Calculated properties

Within r2SCAN, FeCoB2 in Pmc21 is found to have a shortest B–B bond length of 1.81 Å, a minimum cobalt–boron bond distance d_min of 2.08 Å and a minimum iron–boron bond distance d_min of 2.11 Å. Within r2SCAN, Cs2AuF4 in P4/mmm is found to have a minimum gold–fluorine bond distance d_min of 2.09 Å and a minimum cesium–fluorine bond distance d_min of 3.10 Å. Y₆In₂O in Fm3̄m was studied in r2SCAN, where its minimum yttrium–oxygen bond distance d_min equals 2.42 Å and its minimum yttrium–indium bond distance d_min equals 3.43 Å. Na₃CoH₆ in Pnma was studied in r2SCAN, where its minimum cobalt–hydrogen bond distance d_min equals 1.52 Å and its minimum sodium–hydrogen bond distance d_min equals 2.12 Å. Within r2SCAN, RaNb2Xe5F22 in Fmmm is found to have a minimum niobium–fluorine bond distance d_min of 1.90 Å, a minimum xenon–fluorine bond distance d_min of 2.01 Å and a minimum radium–fluorine bond distance d_min of 2.83 Å. Within r2SCAN, Sc₇Au₂S₂ in Imm2 is found to have a minimum scandium–sulfur bond distance d_min of 2.67 Å and a minimum scandium–gold bond distance d_min of 2.69 Å. Within r2SCAN, Ru₂Ir in Cmcm is found to have a minimum ruthenium–iridium bond distance d_min of 2.65 Å. Within r2SCAN, Cr₂Mn₄Zn₃N₃ in C2/c is found to have a minimum chromium–nitrogen bond distance d_min of 2.00 Å, a minimum manganese–nitrogen bond distance d_min of 2.03 Å and a minimum manganese–zinc bond distance d_min of 2.71 Å. V₅WSi₂ in P4̄m2 was studied in r2SCAN, where its shortest V–V bond length equals 2.32 Å, its minimum vanadium–tungsten bond distance d_min equals 2.40 Å and its minimum vanadium–silicon bond distance d_min equals 2.61 Å. Y4Zr in I4/m was studied in r2SCAN, where its shortest Y–Y bond length equals 3.46 Å and its minimum yttrium–zirconium bond distance d_min equals 3.49 Å. Within r2SCAN, Ce2O2(CN2) in P63/mmc is found to have a minimum carbon–nitrogen bond distance d_min of 1.23 Å and a minimum cerium–oxygen bond distance d_min of 2.36 Å. Cs2HgMnCl6 in Fm-3m was studied in r2SCAN+U+rVV10, where its minimum manganese–chlorine bond distance d_min equals 2.52 Å, its minimum mercury–chlorine bond distance d_min equals 2.66 Å and its minimum cesium–chlorine bond distance d_min equals 3.66 Å. RbKPbBr₄ in I4mm was studied in r2SCAN+rVV10, where its minimum lead–bromine bond distance d_min equals 2.91 Å, its minimum potassium–bromine bond distance d_min equals 3.17 Å and its minimum rubidium–bromine bond distance d_min equals 3.27 Å. C₁₀H₁₆Cl₂N₄ in C2/c was studied in r2SCAN+rVV10, where its minimum hydrogen–nitrogen bond distance d_min equals 1.05 Å, its minimum carbon–hydrogen bond distance d_min equals 1.08 Å, its minimum carbon–nitrogen bond distance d_min equals 1.33 Å and its minimum hydrogen–chlorine bond distance d_min equals 1.99 Å. KAs₂F₇ in P2₁/c was studied in r2SCAN+rVV10, where its minimum arsenic–fluorine bond distance d_min equals 1.75 Å and its minimum potassium–fluorine bond distance d_min equals 2.62 Å. Cr₄Fe in C2/m was studied in r2SCAN, where its shortest Cr–Cr bond length equals 2.47 Å and its minimum chromium–iron bond distance d_min equals 2.51 Å. Within r2SCAN+rVV10, In₆I₅Br in C2/m is found to have a minimum indium–bromine bond distance d_min of 3.21 Å and a minimum indium–iodine bond distance d_min of 3.30 Å. Within r2SCAN, Mg₂ZrNi in P4mm is found to have a minimum zirconium–nickel bond distance d_min of 2.68 Å, a minimum magnesium–nickel bond distance d_min of 2.72 Å and a shortest Mg–Mg bond length of 3.11 Å. YSc₆S₈ in Fm3̄m was studied in r2SCAN, where its minimum scandium–sulfur bond distance d_min equals 2.61 Å and its minimum yttrium–sulfur bond distance d_min equals 2.69 Å. Ba₅IrAg₂ in C2/c was studied in r2SCAN, where its minimum barium–iridium bond distance d_min equals 3.01 Å and its minimum barium–silver bond distance d_min equals 3.33 Å. Ba₅Zn₆ in Cmmm was studied in r2SCAN, where its shortest Zn–Zn bond length equals 2.52 Å and its minimum barium–zinc bond distance d_min equals 3.41 Å. Within r2SCAN, Ti₆PdSe₂ in P6̄2m is found to have a minimum titanium–palladium bond distance d_min of 2.51 Å and a minimum titanium–selenium bond distance d_min of 2.61 Å. Within r2SCAN, ScNi₂B₄ in Immm is found to have a shortest B–B bond length of 1.76 Å, a minimum nickel–boron bond distance d_min of 2.02 Å and a minimum scandium–boron bond distance d_min of 2.41 Å. MgIn₂Sn₃ in Cmmm was studied in r2SCAN, where its minimum magnesium–tin bond distance d_min equals 3.04 Å and its minimum indium–tin bond distance d_min equals 3.12 Å.